Simulation summary

r2SCAN+rVV10 run on H-covered Si(001)-2×1, reaction H* + H* → H2(g) (recombinative desorption) at facing atoms of two dimer rows (Ge-H and Ge-H), 2.36 nm² cell finished: transition-state interatomic distance of the H–H bond made in the reaction = 1.03 Å, transition-state interatomic distance of the Ge–H bond broken in the reaction, smaller of two values = 1.95 Å, TS bond length of the longer of the two Ge–H bonds that are cleaved = 1.95 Å, lower bound on ν‡ (imaginary mode, absolute value) = 866 cm⁻¹
r2SCAN+rVV10 run on hydrogen-terminated Si(001)-2×1 surface, reaction H* + H* → H2(g) (recombinative desorption) with one atom from each of two neighbouring top atoms that aren't dimerised (GeH-H and GeH-H), surface cell area 2.36 nm² finished: transition-state interatomic distance of the H–H bond made in the reaction = 0.77 Å, transition-state interatomic distance of the Ge–H bond broken in the reaction, smaller of two values = 2.50 Å, TS bond length of the longer of the two Ge–H bonds that are cleaved = 2.55 Å, lower bound on ν‡ (imaginary mode, absolute value) = 424 cm⁻¹
r2SCAN+rVV10 run on a-SiO2 slab with 4.1 surface OH per nm², reaction O-H* + PH3 → O-PH2* + H2, 1.45 nm² surface unit cell (remark: one patch of a glass that a learned potential made; the slab has a lower form) finished: H-H separation at the saddle point (bond formed in the reaction) = 1.12 Å, P–O separation at the saddle point for the bond that forms = 1.93 Å, d_TS(O–H) of the bond cleaved in the reaction = 1.14 Å, d_TS(P–H) of the bond cleaved in the reaction = 1.73 Å, lower limit on the imaginary-mode wavenumber at the TS = 1393 cm⁻¹
r2SCAN+rVV10 run on otherwise Cl-covered Ge(001) with a (2×1) reconstruction, reaction H* + H* → H2(g) (recombinative desorption) at the two atoms of one dimer (Ge-H and Ge-H), surface cell area 2.56 nm² finished: transition-state interatomic distance of the H–H bond made in the reaction = 0.97 Å, transition-state interatomic distance of the Ge–H bond broken in the reaction, smaller of two values = 1.80 Å, TS bond length of the longer of the two Ge–H bonds that are cleaved = 1.93 Å, lower bound on ν‡ (imaginary mode, absolute value) = 999 cm⁻¹